{"formula": "Ti8In", "sg": "I4/mmm", "xc": "r²SCAN", "volume [Å³ per atom]": 17.7}
{"formula": "strontium dialuminate", "sg": "#15", "case": "Cd_{Al} center (site 1 of 2), 1 of 16 replaced", "experiment": "SrAl4O7 (C2/c): optical gap 5.11 eV (powder, doped with 15% Dy3+, combustion synthesis, UV absorption)", "xc": "GAM", "calculated widest gap near the Fermi level [eV]": 3.150, "calculated gap between filled and empty levels [eV]": 0.542}